Calculated properties

crystal  case  functional  remark  s-projected atomic spin population (PAW sphere) [electrons]  p spin population ρ_p inside the atom's PAW sphere [electrons]  local d spin magnetization in the PAW sphere [electrons]
low-density a-InGaZnO4 (ρ = 5.24 g/cm³)  In atom (neighbours O at 2.12, 2.12, 2.15, 2.16 and 2.23 Å; nearest metal Zn at 3.19 Å; 3.91 Å from the defect) at an O vacancy with one H 3.8 Å away (charge 0; as H on metal; the missing O was bonded to 1 In and 2 Zn; the metals nearest to the vacant site are Zn at 1.8 Å, In at 1.9 Å, Zn at 2.1 Å, Zn at 2.5 Å and Zn at 3.2 Å)  r2SCAN  a learned potential made the glass; this form is never the stable one in HSE06  0.002  0.001  0.001